Compound, Symmetry, System, Functional, Remark, Result
wurtzite zinc telluride, P6_3mc, +1% biaxial strain in the (0001) plane, DFT-PBE, -, "energy relative to the unstrained cell 1.566 meV/atom; mean in-plane stress, positive in tension 0.916 GPa"
Y5Sb3, P6_3/mcm, -1% uniaxial strain along [1-100], PET-MAD-S 1.6 (machine-learned potential), -, "energy relative to the unstrained cell 1.005 meV/atom; uniaxial stress, positive in tension -1.158 GPa"
HfGe3O8, Cmmm, -3.6% biaxial strain in the (001) plane, PET-MAD-S 1.6 (machine-learned potential), -, "energy relative to the unstrained cell 34.69 meV/atom; mean in-plane stress, positive in tension -16.14 GPa"
AlHf2VO8, I-4, +1.2% biaxial strain in the (001) plane, PET-OMat-S (machine-learned potential), -, "energy relative to the unstrained cell 4.112 meV/atom; mean in-plane stress, positive in tension 5.134 GPa"
NaBaCeSbO6, F-43m, -0.5% uniaxial strain along [111], SevenNet-l3i5+D3(BJ) (machine-learned potential), -, "energy relative to the unstrained cell 0.038 meV/atom; uniaxial stress, positive in tension -0.355 GPa"
YScAlN3, Imm2, +1.2% biaxial strain in the (001) plane, PET-MAD-S 1.6 (machine-learned potential), -, "energy relative to the unstrained cell 4.359 meV/atom; mean in-plane stress, positive in tension 4.942 GPa"
thortveitite-type yttrium pyrosilicate, -, +1.6% biaxial strain in the (100) plane, MACE-MPA-0+D3(BJ) (machine-learned potential), -, "energy relative to the unstrained cell 3.747 meV/atom; mean in-plane stress, positive in tension 2.841 GPa"
ordered PbS0.25Se0.75, I4/mmm, +1.5% uniaxial strain along [001], PET-OMAD-S (machine-learned potential), -, "energy relative to the unstrained cell 2.226 meV/atom; uniaxial stress, positive in tension 1.669 GPa"
Zn5SSe3Te, Imm2, +1.6% biaxial strain in the (001) plane, Stillinger-Weber (force field), -, "energy relative to the unstrained cell 4.213 meV/atom; mean in-plane stress, positive in tension 1.796 GPa"
cubic BaZrO3, Pm-3m, -2% uniaxial strain along [111], DFT-PBEsol, -, "energy relative to the unstrained cell 4.150 meV/atom; uniaxial stress, positive in tension -4.556 GPa"
ε-Cu3Sn, Pmmn, "+3.6% biaxial strain in the (001) plane, other dimensions held", DFT-PBEsol, doubtful, energy relative to the unstrained cell 28.24 meV/atom
Ba2MnSnO6, P-3m1, -0.5% uniaxial strain along [0001], MACE-MPA-0 (machine-learned potential), -, "energy relative to the unstrained cell 0.240 meV/atom; uniaxial stress, positive in tension -0.974 GPa"
rock-salt magnesia, -, +1.2% biaxial strain in the (111) plane, rigid-ion Morse (force field), -, "energy relative to the unstrained cell 2.859 meV/atom; mean in-plane stress, positive in tension 3.927 GPa"
Al3As2Sb, I-4m2, "+2% biaxial strain in the (001) plane, other dimensions held", PET-OMAD-S (machine-learned potential), -, "energy relative to the unstrained cell 7.972 meV/atom; mean in-plane stress, positive in tension 2.462 GPa"
D019 Ti3Ga, P63/mmc, -1.5% uniaxial strain along [11-20], AM05, -, "energy relative to the unstrained cell 1.401 meV/atom; uniaxial stress, positive in tension -2.075 GPa"
Al3InN4, Pm-3m, "-3% uniaxial strain along [110], other dimensions held", DFT (LDA), -, "energy relative to the unstrained cell 14.95 meV/atom; uniaxial stress, positive in tension -17.21 GPa"
ruthenium(IV) oxide (RuO2), P4_2/mnm, "+2.4% biaxial strain in the (001) plane, other dimensions held", PET-MAD-S 1.6 (machine-learned potential), -, "energy relative to the unstrained cell 17.78 meV/atom; mean in-plane stress, positive in tension 10.79 GPa"
Zn3S2Se, Cc, -0.8% uniaxial strain along [100], DFT (LDA), -, "energy relative to the unstrained cell 0.457 meV/atom; uniaxial stress, positive in tension -0.782 GPa"
Hf2ZrTi2N5, R-3m, +1.5% uniaxial strain along [0001], MACE-MPA-0 (machine-learned potential), -, "energy relative to the unstrained cell 2.316 meV/atom; uniaxial stress, positive in tension 4.522 GPa"
6H-silicon carbide, -, -1.2% biaxial strain in the (11-20) plane, EDIP (force field), -, "energy relative to the unstrained cell 4.637 meV/atom; mean in-plane stress, positive in tension -5.988 GPa"
AlB2N2P, Cm, "-1.5% uniaxial strain along [001], other dimensions held", PBE+D3(BJ), -, "energy relative to the unstrained cell 1.540 meV/atom; uniaxial stress, positive in tension -2.475 GPa"
TiMoS2Se2, P3m1, -1% uniaxial strain along [1-100], PBE+D3(BJ), -, "energy relative to the unstrained cell 0.924 meV/atom; uniaxial stress, positive in tension -1.470 GPa"
ordered Ga0.5Al0.5N, P3m1, +0.5% biaxial strain in the (0001) plane, SevenNet-l3i5 (machine-learned potential), -, "energy relative to the unstrained cell 0.712 meV/atom; mean in-plane stress, positive in tension 2.029 GPa"
ordered Sn0.5Ge0.5O2, I-4m2, +1.2% uniaxial strain along [001], rigid-ion Morse (force field), -, "energy relative to the unstrained cell 0.887 meV/atom; uniaxial stress, positive in tension 1.999 GPa"
wurtzite copper iodide, P6_3mc, "+1.6% uniaxial strain along [0001], other dimensions held", WC, -, "energy relative to the unstrained cell 1.700 meV/atom; uniaxial stress, positive in tension 1.312 GPa"
Fe3Co2Ni, P-3m1, "+2.25% biaxial strain in the (0001) plane, other dimensions held", DFT-PBEsol, doubtful, energy relative to the unstrained cell 15.87 meV/atom
InCuO, P2/c, +4.5% uniaxial strain along [100], MACE-MPA-0 (machine-learned potential), doubtful: it relaxed to a cell whose proportions differ from the given one's by over 8%, "energy relative to the unstrained cell 2.306 meV/atom; uniaxial stress, positive in tension 0.873 GPa"
Ga3Al3As5Sb, Cm, "+2% biaxial strain in the (001) plane, other dimensions held", MACE-MPA-0+D3(BJ) (machine-learned potential), -, "energy relative to the unstrained cell 10.01 meV/atom; mean in-plane stress, positive in tension 3.208 GPa"
AlTaO4, Cmmm, +1.8% shear strain between [100] and [001], DFT-PBE, -, energy relative to the unstrained cell 1.118 meV/atom; shear stress 1.877 GPa
farringtonite (Mg3P2O8), -, +4.5% shear strain between [100] and [010], DFT-PBE, -, energy relative to the unstrained cell 3.107 meV/atom; shear stress 1.738 GPa
Si3C, P-4m2, +2.4% biaxial strain in the (001) plane, Tersoff (force field), -, "energy relative to the unstrained cell 11.84 meV/atom; mean in-plane stress, positive in tension 5.442 GPa"
cubic cadmium telluride, -, +1.2% biaxial strain in the (001) plane, bond-order (force field), -, "energy relative to the unstrained cell 1.447 meV/atom; mean in-plane stress, positive in tension 0.562 GPa"